{"compound": "Ca2Ir2GaGe3", "space_group": "No. 8", "method": "r²SCAN", "colour CIELAB (L*)": 74, "colour CIELAB (a*)": 1, "colour CIELAB (b*)": 6, "colour CIELAB (C*)": 6}
{"compound": "Nb5B2P", "space_group": "No. 140", "method": "r²SCAN", "absorption of a small sphere in water (400 to 700 nm) [μm²/μm³]": 12, "absorption of a small sphere in water (700 to 1350 nm) [μm²/μm³]": 4.5}
{"compound": "Pd3Au2In8", "space_group": "No. 65", "method": "r²SCAN", "unscreened plasma energy of free electrons [eV]": 6.25, "least unscreened plasma energy over polarisations [eV]": 5.90, "lowest plasmon [eV]": 11.52, "plasmonic quality −ε1/ε2 at 633 nm": 0.41, "sunlight absorbed by an opaque piece [%]": 27, "daylight through a 10 nm film [%]": 21}
{"compound": "Ca2NiGe", "space_group": "R3m", "method": "r²SCAN+rVV10", "remark": "metallic, and in good metals electrons carry most of the heat", "bulk over shear modulus": 2.24, "longitudinal sound speed [km/s]": 3.98, "transverse sound speed [km/s]": 2.11, "mean sound speed [km/s]": 2.35, "Debye temperature [K]": 234, "minimum lattice thermal conductivity [W/(m K)]": 0.51}
{"compound": "LaRu2As2", "space_group": "No. 139", "method": "r²SCAN", "states at the Fermi level [per eV per atom]": 0.47}
{"compound": "C4H22Cl3O10Pr", "space_group": "No. 2", "method": "r²SCAN+rVV10", "elastic constant (C24) [GPa]": 2.0, "elastic constant (C25) [GPa]": -2.8, "elastic constant (C26) [GPa]": 0.3, "elastic constant (C34) [GPa]": 3.4, "elastic constant (C35) [GPa]": -3.4, "elastic constant (C36) [GPa]": -4.9}
{"compound": "La4Ir2In5", "space_group": "P2/m", "method": "r²SCAN", "states at the Fermi level [per eV per atom]": 0.59}
{"compound": "Sc3AgAu", "space_group": "No. 63", "method": "r²SCAN", "field gradient Vzz (Ag) [×10²¹ V/m²]": -3.52, "field gradient's asymmetry (Ag)": 0.01}
{"compound": "Ba2NiPt4Sb3", "space_group": "P-4m2", "system": "121Sb Mössbauer spectrum", "method": "r²SCAN", "mean isomer shift against InSb [mm/s]": 1.27}
{"compound": "Sr2Au4InSi3", "space_group": "No. 115", "method": "r²SCAN", "colour CIELAB (L*)": 77, "colour CIELAB (a*)": 0.00, "colour CIELAB (b*)": 5, "colour CIELAB (C*)": 5}
{"compound": "ScMgAgAu", "space_group": "No. 216", "method": "r²SCAN", "mean Bader basin volume (Sc) [Å³]": 11.2, "mean Bader basin volume (Mg) [Å³]": 6.1, "mean Bader basin volume (Ag) [Å³]": 25.5, "mean Bader basin volume (Au) [Å³]": 31.3}
{"compound": "TaRhIrPd", "space_group": "No. 47", "method": "r²SCAN", "elastic constant (C44) [GPa]": 169, "elastic constant (C55) [GPa]": 178, "elastic constant (C66) [GPa]": 180}
{"compound": "C20H32Cl2MnN4O12", "space_group": "No. 2", "method": "r²SCAN+rVV10", "electron mass (at 5° from b) [m_e]": 1.1, "electron mass (at 7° from a) [m_e]": 3.8, "electron mass (at 6° from the normal to the ab plane) [m_e]": 5.9}
{"compound": "C6H5CuOS", "space_group": "No. 19", "method": "r²SCAN+rVV10", "electrons per atom (filled shells, O 2p)": 4.6, "band centre from the valence band top (filled shells, O 2p) [eV]": -6.61, "electrons per atom (filled shells, S 3p)": 4.5, "band centre from the valence band top (filled shells, S 3p) [eV]": -4.80}
{"compound": "Rb2PtTeSe", "space_group": "Imm2", "method": "r²SCAN+rVV10 shifted to the HSE06 gap", "refractive index at 589 nm (along a)": 3.17, "refractive index at 589 nm (along b)": 2.14, "refractive index at 589 nm (along c)": 2.69}
{"compound": "Tl3MnSc3S8", "space_group": "R-3m", "method": "r²SCAN", "states at Fermi level with spin-orbit coupling [per eV per atom]": 0.03}